First-principles data

r²SCAN gives the recoil ejection of N from the surface of rearranged form of bare β-Si3N4(0001) (kick 25° from the outward normal at a random open azimuth to the N atom, which has 2 N-Si bonds to the surface and is outermost, 1.50 nm² cell at 0 K) a mean length of its N-Si bonds to the surface (before the kick) of 1.65 Å, a QTAIM charge of the kicked N atom prior to the kick of -2.13 e and a pre-recoil average Bader net charge of the silicon atoms bonded to it of 2.95 e.